| Formula | Space group | Method | Result |
|---|---|---|---|
| Nb3Te2 | I4/mmm | r2SCAN+D4 | mass density 7.78 g/cm^3; energy relative to competing phases 2 meV/atom; electronic density of states at the Fermi level N(EF) 0.51 per eV per atom |
| Sc3IrO6 | R-3 | HSE06 hybrid DFT | computed lowest direct bandgap 3.88 eV; computed Eg^SOC 3.70 eV; mass density 6.03 g/cm^3; energy relative to competing phases 33 meV/atom |